Computed values

- substitutional Y replacing Hf at the monoclinic HfO₂ (110) twin boundary, most stable site, charge -1, one solute atom per 1.15 nm²: r2SCAN (remark: no finite-size charge correction) closest Y-O separation at the solute atom 2.20 Å, net Bader charge of the Y solute 2.27 e, V_Voronoi of the Y solute 11.0 Å³